IrAuS4 [P2/m], +2.25% biaxial strain in the (001) plane | HSE06 | theoretical bandgap energy 1.25 eV
Fe6CoNi3 [P4mm] | SevenNet-l3i5 (machine-learned potential) | formation enthalpy -0.06 eV per atom
Ir2CoPdSi2 [P3m1] | r2SCAN+rVV10 | net spin moment 0.17 Bohr magnetons per atom
C12H8AgN5O3 [C2] | LDA | theoretical direct gap E_g,dir 1.600 eV
C4H8Cl2N8Zn [P21/c] | PBEsol+D3 (remark: doubtful) | conduction-band effective mass 2.62 m_0
Fe2S2ClI [Pmm2] | vdW-DF-C09 | V/N 19.7 Å3/atom
InAl5P2As4 [Cm] | WC | theoretical direct gap E_g,dir 1.478 eV
IrO2 [R-3m] | r2SCAN+D3(BJ) | mass density 10.50 g/cm3 | mean nearest-neighbour (NN) spacing 2.018 Å | unit-cell parameter a 3.137 Å | lattice parameter c 12.48 Å | average of the 6 shortest interatomic distances from the Ir site 2.018 Å; vs measured: IrO2 (tetragonal, P42/mnm): density 11.7 g/cm³ (298 K)
ScIrCoGe [F-43m] | WC | theoretical bandgap energy 0.00 eV
BAl3P2As2 [Cmm2] | PET-MAD-S 1.6 (machine-learned potential) | V/N 19.2 Å3/atom
NiAgCu2 [P2/m] | WC | electronic density of states near the Fermi level (within about 0.2 eV) 0.518 states/eV per atom | average Fermi velocity 5.028 10⁵ m/s
Y2AlSi [Amm2] | r2SCAN | mass density 4.121 g/cm3 | mean nearest-neighbour (NN) spacing 2.792 Å | unit-cell parameter a 3.983 Å | b-axis length 4.347 Å | lattice parameter c 10.84 Å | average of the 2 shortest interatomic distances from the Al site 2.545 Å
RbNCO [R3m], on the lattice of KNCO | r2SCAN | mean nearest-neighbour (NN) spacing 1.593 Å | average of the 6 shortest interatomic distances from the Rb site 2.805 Å
ScFe2CoC [P4/mmm] | r2SCAN | formation enthalpy -0.05 eV per atom
BiNS2F6 [Cmmm], +0.75% shear strain between [100] and [010] | GW (G0W0 from HSE06) | theoretical direct gap E_g,dir 5.643 eV
CaMgNiGa2 [P4/mmm], at 6 GPa | r2SCAN | V/N 18.3 Å3/atom